According to LAK on r2SCAN+rVV10 geometries, 2H-MoS2 (P63/mmc) with As on 1% of the S sites (3.7×10²⁰ cm⁻³) (bulk layered crystal, periodic array of neutral dopants, at the undoped r2SCAN+rVV10 lattice, no spin-orbit coupling) (remark: not checked against measurements) has an EV − EF (undoped host with the same number of holes in jellium) of 0.243 eV.

At the r²SCAN level, GaAs (F-43m) with 6.25% of the Ga atoms replaced by Be (1.4×10²¹ cm⁻³) (non-SOC calculation, ordered array of neutral impurities, host at its undoped r2SCAN lattice constants) (remark: not checked against measurements) shows an EV − EF (undoped host with the same number of holes in jellium) of 0.346 eV.

According to HSE06 on r2SCAN+rVV10 geometries, 2H-MoSe2 (space group P63/mmc) with Nb replacing 4.17% of the Mo atoms (6.7×10²⁰ cm⁻³) (layered bulk, periodic dopants (q = 0), undoped r2SCAN+rVV10 cell, w/o SOC) (remark: not checked against measurements; the sampled k-points may miss some valleys) has an EV − EF of 0.285 eV and a conduction band edge energy measured from the Fermi level of 1.607 eV.

According to TASK on r2SCAN geometries, Si3Ge (P-4m2) with Ga on 4.17% of the Si sites (1.5×10²¹ cm⁻³) (ordered alloy, periodic array of neutral dopants, site beside 2 Si and 2 Ge, at the undoped r2SCAN lattice, site symmetry mm2, no spin-orbit coupling) (remark: not checked against measurements; another form is close in energy, and other methods may prefer it) has an EV − EF of 0.449 eV and a conduction band edge energy measured from the Fermi level of 1.109 eV.

At the LAK on r2SCAN geometries level, Zn-substituted InAs (F-43m, 3.12% Zn occupancy on the In site, 5.6×10²⁰ cm⁻³) (periodically arranged neutral impurities, cell dimensions from r2SCAN+rVV10 for the undoped crystal, no spin-orbit interaction) (remark: not checked against measurements) shows a Fermi level position below the VBM in a rigid-band model of the undoped host with the same number of holes of 0.176 eV and an electronic density of states at EF from the undoped band structure, held rigid with the same number of valence band holes of 4.9e+21 per eV per cm³.

At the HSE06 on r2SCAN geometries level, 4H-SiC (P63mc) with Ga on 2.08% of the Si sites (1.0×10²¹ cm⁻³) (periodic array of neutral dopants, site beside 4 C (hexagonal), at the undoped r2SCAN lattice, site symmetry 3m, no spin-orbit coupling) (remark: not checked against measurements; another form is close in energy, and other methods may prefer it) shows a Fermi level position below the VBM in a rigid-band model of the undoped host with the same number of holes of 0.169 eV and an electronic density of states at EF from the undoped band structure, held rigid with the same number of valence band holes of 9e+21 per eV per cm³.

At the TASK on r2SCAN geometries level, C-substituted GaAs (F-43m, 1.56% C occupancy on the As site, 3.4×10²⁰ cm⁻³) (non-SOC calculation, ordered array of neutral impurities, host at its undoped r2SCAN lattice constants) (remark: not checked against measurements) shows an EV − EF (undoped host with the same number of holes in jellium) of 0.151 eV.

According to LAK on r2SCAN geometries, SiGe (F-43m) with Ga on 3.12% of the Si sites (7.3×10²⁰ cm⁻³) (ordered alloy, periodic array of neutral dopants, at the undoped r2SCAN lattice, no spin-orbit coupling) (remark: not checked against measurements) has a Fermi level position below the VBM in a rigid-band model of the undoped host with the same number of holes of 0.289 eV and an electronic density of states at EF from the undoped band structure, held rigid with the same number of valence band holes of 4.1e+21 per eV per cm³.

At the HSE06 on r2SCAN geometries level, InP (F-43m) with C on 6.25% of the P sites (1.2×10²¹ cm⁻³) (periodic array of neutral dopants, at the undoped r2SCAN+rVV10 lattice, no spin-orbit coupling) (remark: not checked against measurements) shows a Fermi level position below the VBM in a rigid-band model of the undoped host with the same number of holes of 0.284 eV and an electronic density of states at EF from the undoped band structure, held rigid with the same number of valence band holes of 6.8e+21 per eV per cm³.

According to TASK on r2SCAN geometries, Si3Ge (P-4m2) with Ga on 2.08% of the Si sites (7.5×10²⁰ cm⁻³) (ordered alloy, periodic array of neutral dopants, site beside 2 Si and 2 Ge, at the undoped r2SCAN lattice, site symmetry mm2, no spin-orbit coupling) (remark: not checked against measurements; another form is close in energy, and other methods may prefer it) has a Fermi level position below the VBM in a rigid-band model of the undoped host with the same number of holes of 0.318 eV and an electronic density of states at EF from the undoped band structure, held rigid with the same number of valence band holes of 4e+21 per eV per cm³.

At the r²SCAN level, Si-substituted GaAs (F-43m, 3.7% Si occupancy on the As site, 8.1×10²⁰ cm⁻³) (non-SOC calculation, ordered array of neutral impurities, host at its undoped r2SCAN lattice constants) (remark: not checked against measurements) shows an EV − EF (undoped host with the same number of holes in jellium) of 0.251 eV.

At the HSE06 on r2SCAN geometries level, Si (Fd-3m) substitutionally doped with 1.5×10²¹ cm⁻³ B (3.12 at.%) (non-SOC calculation, ordered array of neutral impurities, host at its undoped r2SCAN lattice constants) (remark: not checked against measurements) shows an EV − EF of 0.398 eV and a conduction band edge energy measured from the Fermi level of 1.488 eV.